Computed values

Mn2FePtNi2 in P3m1 was studied in PBEsol, where its total magnetic moment per atom equals 1.79 μB/atom.